Computed values

## C4 Nb2 Ta2 Ti1 (space group Cm, no. 8)
DFT (r2SCAN) results
density of electronic states g(E) within roughly 0.4 eV on either side of the Fermi level: 0.393 states/eV per atom
energy of mixing ΔE_mix (reference states: TiNb4C4 and TiTa4C4, both in space group I4/m): -1.915 meV per atom

## Pd7 Rh1 (space group Fm-3m, no. 225), copper-for-rhodium substitution, 1 in every 4 substituted
DFT (r2SCAN) results
density of electronic states g(E) within roughly 0.4 eV on either side of the Fermi level: 1.592 states/eV per atom

## MgNi (space group P63/mmc)
HISS results
density of electronic states g(E) within roughly 0.4 eV on either side of the Fermi level: 0.411 states/eV per atom

## Mo1 Nb1 O5 (space group P4/nmm, no. 129)
r2SCAN+D3(BJ)-ATM+SOC results
density of electronic states g(E) within roughly 0.4 eV on either side of the Fermi level: 0.320 states/eV per atom

## As1 Pd2 Sn1 Sr1 (space group Cmme, no. 67)
DFT (PBEsol) results
density of electronic states g(E) within roughly 0.4 eV on either side of the Fermi level: 0.502 states/eV per atom

## C1 Hf1 N1 Ti1 (space group P4mm, no. 99), phosphorus-for-carbon substitution (site 1 of 3), 1 in every 12 substituted
DFT (r2SCAN) results
density of electronic states g(E) within roughly 0.4 eV on either side of the Fermi level: 0.301 states/eV per atom

## Al2 Fe1 Ru1 (space group Fm-3m, no. 225)
MS-B86bl results
density of electronic states g(E) within roughly 0.4 eV on either side of the Fermi level: 0.947 states/eV per atom
spin polarisation in the vicinity of the Fermi level: -69.33 %
maximum local spin moment: 1.183 Bohr magnetons

## ZrMnFeP2 (space group I-4m2)
DFT (r2SCAN) results
density of electronic states g(E) within roughly 0.4 eV on either side of the Fermi level: 0.538 states/eV per atom